First-principles data

Task: estimate the PBEsol result for cubic BaSrFeBiO6 (No. 216) (under biaxial strain of +3.6% in the (001) plane) (remark: not the ground state).
Answer: calculated density 6.737 g/cm3, ⟨d_NN⟩ 2.129 angstrom, minimum distance from O to its nearest neighbors 1.815 angstrom, largest O–ligand distance in the first coordination shell 1.949 angstrom and perpendicular strain ε_⊥ along the (001) normal -1.863 %

Task: estimate the PBEsol result for monoclinic VPtTe4 (No. 10).
Answer: electronic density of states near the Fermi level (within about 0.2 eV) 0.597 states/eV per atom, spin polarization ratio near the Fermi energy 47.66 % and maximum local spin moment 1.500 Bohr magnetons

Task: estimate the PBE+D3(BJ) result for trigonal ordered In0.25Ga0.75S (No. 156).
Answer: electron effective mass 0.18 m_0

Task: estimate the revTPSS result for tetragonal PtNi3Si8 (No. 123).
Answer: electronic density of states near the Fermi level (within about 0.4 eV) 0.305 states/eV per atom

Q: What does rev-vdW-DF2 give for orthorhombic CoRuGeSi (No. 25) (at the lattice parameters of CoNiGeSi) (remark: doubtful: it relaxed to a cell whose proportions differ from the given one's by over 8%)?
A: The electronic density of states near the Fermi level (within about 0.2 eV) is 0.884 states/eV per atom, the mean magnitude of the group velocity on the Fermi surface is 2.111 10⁵ m/s and the maximum local spin moment is 0.000 Bohr magnetons.

Task: estimate the GFN1-xTB (tight binding) result for monoclinic ordered Sn0.5Si0.5Ge4C (No. 8) (under biaxial strain of +0.8% in the (010) plane).
Answer: electronic density of states near the Fermi level (within about 0.4 eV) 0.359 states/eV per atom, strain energy 1.213 meV/atom and direction-averaged in-plane stress σ_ip (positive for tension) 0.921 GPa

Q: What does r2SCAN give for Hf3MoN2 (Amm2) (+3.6% uniaxial strain along [001], other dimensions held)?
A: The electronic density of states near the Fermi level (within about 0.2 eV) is 0.508 states/eV per atom.

Q: What does LDA give for beta-InSe (remark: doubtful: the gap is so narrow that the bands may be inverted)?
A: The electron effective mass is 0.05 m_0.
When InSe (phase not stated) is measured, the electron mass is 0.143 m_e.

Task: estimate the rSCAN result for Ni (Im-3m).
Answer: magnetic moment per atom 0.6 μB per atom
Measurements on Ni (bcc, Im-3m) find a saturation moment per atom of 0.52 μB (film, grown on GaAs(100), thickness up to 3.5 nm).

Q: What does PBEsol give for GaP (R-3m) (-1% biaxial strain in the (11-20) plane)?
A: The lowest Γ-point phonon frequency excluding acoustic modes (imaginary reported as negative) is 65.71 1/cm.

Task: estimate the SCAN result for hexagonal NbC (No. 187) (at the lattice parameters of NbN).
Answer: electronic density of states near the Fermi level (within about 0.2 eV) 0.709 states/eV per atom and mean magnitude of the group velocity on the Fermi surface 4.202 10⁵ m/s

Task: estimate the r2SCAN result for trigonal LiPtFeF6 (No. 163).
Answer: maximum local spin moment 4.200 Bohr magnetons

Task: estimate the WC result for YGa3InN5 (Imm2) (remark: doubtful: it includes the strain energy of another functional's geometry).
Answer: formation energy per atom -0.3 eV/atom

Q: What does PBEsol give for rhombohedral ordered Sn1.5Ge1.5N4 (No. 146)?
A: The unit-cell edge length a is 10.06 angstrom, the unit-cell parameter c is 6.248 angstrom, the calculated density is 6.245 g/cm3 and the ⟨d_NN⟩ is 1.894 angstrom.

Task: estimate the r²SCAN+rVV10 result for rock-salt ScN.
Answer: ν_H 0.187, polycrystalline longitudinal elastic wave velocity v_l 10.18 km s⁻¹, transverse wave speed c_T in a polycrystalline solid 6.317 km s⁻¹ and Debye temperature from elastic constants 921.6 K
In the lab, ScN (Fm-3m) shows a Debye temperature of 721 K.

Task: estimate the rSCAN result for monoclinic ordered Sn0.125Ge0.125Si0.75 (No. 6) (+0.75% strain applied along the [010] axis).
Answer: computed direct band gap 0.539 eV

Task: estimate the r²SCAN+rVV10 result for CdSnO2 (P-6m2).
Answer: electronic density of states near the Fermi level (within about 0.2 eV) 0.207 states/eV per atom

Task: estimate the PBE result for MnGa (P4/mmm) (on the lattice of TiGa).
Answer: electronic density of states near the Fermi level (within about 0.2 eV) 0.625 states/eV per atom, mean magnitude of the group velocity on the Fermi surface 4.274 10⁵ m/s, spin polarization ratio near the Fermi energy -28.66 % and maximum local spin moment 2.968 Bohr magnetons

Q: What does r2SCAN give for rhombohedral ordered In0.4Ga0.4Al0.2As (No. 160) (R3m ordered phase, 29% dissimilar pairs)?
A: The relative energy vs. the R3m ordering with 43% heteroatomic pairs is -1.811 meV/atom.

Q: What does PBE0@PBE give for La3YO6 (P3m1)?
A: The computed bandgap energy is 6.5 eV.

Task: estimate the PBEsol result for rhombohedral ordered GaAs0.25Sb0.75 (No. 160) (under biaxial strain of +3% in the (0001) plane).
Answer: unit-cell edge length a 4.380 angstrom, unit-cell parameter c 81.84 angstrom, calculated density 5.269 g/cm3, ⟨d_NN⟩ 2.597 angstrom, minimum distance from Ga to its nearest neighbors 2.458 angstrom and largest Ga–ligand distance in the first coordination shell 2.672 angstrom

Task: estimate the PBEsol result for cubic perovskite LaTiO3.
Answer: electronic density of states near the Fermi level (within about 0.2 eV) 0.396 states/eV per atom

Q: What does r2SCAN give for CuAu-ordered In0.5Ga0.5Sb?
A: The mean atomic volume is 32 Å3/atom.

Q: What does PBE give for cubic ordered Mg2Sn0.5Si0.5O4 (No. 216) (remark: doubtful)?
A: The m_h* (harmonic average over directions) is 3.528 m_0.